PBEsol on r2SCAN geometries run on reconstructed OH-terminated amorphous SiO2 surface with 4.1 HCl/nm² added, recoil ejection of SiCl2 from the surface, SiCl2 launched as a whole along the outward normal, its Si having 2 bonds to surface O and lying 2.29 Å below the outermost atom, 1.45 nm² surface cell, T = 0 K (remark: not checked against measurements; a learned potential made the glass) finished: frozen-atom removal energy (to take neutral SiCl2 far away with every atom frozen) = 10.25 eV